formula  system  theory  remark  result
boron atom in an interstitial hole at the Σ5 (310)[001] symmetric tilt coincidence-site-lattice boundary in CsCl-structure NiAl  most stable interstitial site, solute coverage of 1 atom per 0.78 nm²  DFT (r2SCAN)  not checked against measurements  segregation energy from an interstitial site in bulk NiAl (negative if bound) -3.61 eV
interstitial H at the coincidence interface of NiAl(110) with two sheets of graphene  1 solute atom/1.04 nm², supercell matching 9:20 surface cells, rotation θ = 30°, ε(graphene) = 0.8%, -1.2%  RPBE+D4  not checked against measurements; an idealized interface, with no sites tried inside the graphene  segregation energy from an interstitial site in bulk NiAl (negative if bound) (most stable site) -1.06 eV
interstitial H at the metastable form of the coincidence interface of NiAl(110) with N-terminated wurtzite AlN(000-1)  ground-state interstitial site, one solute per 0.93 nm² of interface, 8:11 surface-cell match, rotation angle 12.4°, AlN under 3.7% and -2.7% in-plane strain  DFT (r2SCAN)  not checked against measurements; an idealized interface, with no sites tried inside the AlN; the clean interface may be only metastable  segregation energy from an interstitial site in bulk NiAl (negative if bound) -0.79 eV
H in an interstitial site at the commensurate NiAl(110)/3C-SiC(111) interface with Si termination on the SiC side  interfacial solute density of one atom per 1.16 nm², 10:14 surface cells in coincidence at 10.9°, SiC side strained by 1.4% and -0.6%  DFT (PBEsol)  not checked against measurements; an idealized interface, with no sites tried inside the SiC  segregation energy from an interstitial site in bulk NiAl (negative if bound) (most stable site) -0.59 eV